Computed values

Calculations on zinc-blende GaSb (biaxially strained by -1.5% in the (110) plane) with HSE06 yield a theoretical lowest direct band-gap energy E_dir of 0.891 eV, an E_strained − E_unstrained of 5.012 meV per atom and an average of the two in-plane principal stresses (tension taken as positive) of -1.880 GPa. Experimentally, unstrained GaSb (F-43m) has a band gap of 0.67 eV (298 K). With HSE06, we obtain for GaAl₃AsSb₃ in Amm2 (under 4 GPa pressure) (remark: without LO-TO splitting) a maximum zone-center phonon frequency (no LO-TO splitting) of 377 cm^-1. Calculations on Sn₂PbSiO₈ in Imm2 with evGW0@r2SCAN yield a theoretical energy band gap of 2.0 eV. Calculations on Li2CaI4 in Cmmm with r2SCAN+D3(BJ) (remark: without LO-TO splitting) yield a maximum zone-center phonon frequency (no LO-TO splitting) of 269 cm^-1. With r2SCAN, we obtain for Hf4NiZn in Cmmm a mean density of states in a window of roughly ±0.2 eV centred on E_F of 0.539 states/eV per atom. With r2SCAN, we obtain for MgSi2O5 in Cmcm a theoretical energy band gap of 5.1 eV. Calculations on In₂GaAlP₄ in Cm (biaxially strained by -1.2% in the (100) plane) with r2SCAN yield an average volume per atom of 23 A^3/atom. With PBEsol, we obtain for Cu₂HfSe₃ in P2₁/m (remark: doubtful: the gap is so narrow that the bands may be inverted) an effective mass of electrons of 0.69 m_e. Calculations on Sn₃MgO₄ in Amm2 (applied [010]–[100] shear of +4.5%) with GLLB-SC yield a theoretical energy band gap of 1.9 eV. Calculations on half-Heusler TiPtGe (uniaxial [110] strain of +1.5%, laterally clamped) with r2SCAN yield a lowest q = 0 optical phonon frequency ν_opt (minus sign if imaginary) of 188.2 cm^-1, an average ε_∞ of 17.71 and a n_avg (long-wavelength limit, mean over directions) of 4.209. Calculations on LiMoOsAl in F4̄3m (biaxially strained by +1.2% in the (001) plane) with LDA yield a mean density of states in a window of roughly ±0.2 eV centred on E_F of 0.131 states/eV per atom, an E_strained − E_unstrained of 3.255 meV per atom and an average of the two in-plane principal stresses (tension taken as positive) of 3.258 GPa. With PBEsol, we obtain for FrPb2F5 in I4/mmm a c44 of -4.87 GPa. With r2SCAN+rVV10, we obtain for Cr₂Co in Fd3̄m (biaxially strained by -1.5% in the (111) plane) an E_strained − E_unstrained of 7.166 meV per atom and an average of the two in-plane principal stresses (tension taken as positive) of -6.906 GPa. With MACE-MPA-0 (machine-learned potential), we obtain for MoCd₄ in Im3̄m a lowest q = 0 optical phonon frequency ν_opt (minus sign if imaginary) of 25.99 cm^-1. With HSE06, we obtain for RuRh₂In in Fm3̄m a magnetization M of 1.2 μB per atom. With r2SCAN, we obtain for Li₃SbSe₂Te₂ in Cmm2 a lowest q = 0 optical phonon frequency ν_opt (minus sign if imaginary) of 43.99 cm^-1. With r2SCAN, we obtain for NbTi3Ge2 in I4mm (remark: without LO-TO splitting) a maximum zone-center phonon frequency (no LO-TO splitting) of 362 cm^-1. Calculations on MgAu₂ZnSn in P3m1 with HSE06 (remark: without LO-TO splitting) yield a maximum zone-center phonon frequency (no LO-TO splitting) of 251 cm^-1. Calculations on SrO2 in Pna21 (on the lattice of CaO2) with r2SCAN yield a ⟨d_NN⟩ of 1.738 Å and a mean distance d_avg of the 8 nearest atoms from the Sr site of 2.435 Å. With optB88-vdW, we obtain for LaCuNiGe₂ in I4̄m2 a mean density of states in a window of roughly ±0.2 eV centred on E_F of 0.463 states/eV per atom. With HSE12s, we obtain for BaCaW2O8 in I-4 a theoretical energy band gap of 6.0 eV. Calculations on ZnCd₂Se₃ in P3m1 (-2% [0001] uniaxial strain) with r2SCAN yield an average volume per atom of 27 A^3/atom. With r2SCAN+SOC, we obtain for InGa3P2Sb2 in Pm (-4.5% uniaxial strain along [100], other dimensions held) a mean density of states in a window of roughly ±0.2 eV centred on E_F of 0.036 states/eV per atom, an E_strained − E_unstrained of 23.05 meV per atom and a tension-positive uniaxial stress of -6.674 GPa. Calculations on Y4AsBiSb2 in Cmmm (-1.2% biaxial strain in the (001) plane) with OFR2 yield an average volume per atom of 28 A^3/atom. Calculations on Ba₂Rh in P3̄m1 with PBEsol yield an average volume per atom of 40 A^3/atom. With r2SCAN, we obtain for Sr₂MgCd₃In₂Sn₂ in C2 a bulk modulus K of 45 GPa. Calculations on ZrSe₂ in P2₁/m with PBEsol yield a theoretical energy band gap of 0.3 eV. Measurements on ZrSe2 (C6 (CdI2 type), P-3m1) find an optical gap of 1.2 eV (298 K). With r2SCAN, we obtain for Zn₄SeS₃Br₄ in P1 a theoretical lowest direct band-gap energy E_dir of 2.542 eV. Calculations on CrTaAs₂ in P3̄m1 with r2SCAN+rVV10 yield a ΔH_f of -0.5 eV/atom. With PBEsol, we obtain for MnWPt₁₀ in C2/m (remark: not the ground state) a speed of sound (longitudinal, polycrystalline) of 4.465 km/s, a transverse sound velocity v_t of the polycrystalline aggregate of 2.178 km/s and an elastic Debye temperature θ_D of 296.1 K. With HSE06, we obtain for W₂Ru₅Cu in Amm2 a theoretical energy band gap of 0.0 eV. With HSE06, we obtain for La2NiZnC in P4/mmm a ΔH_f of -0.2 eV/atom.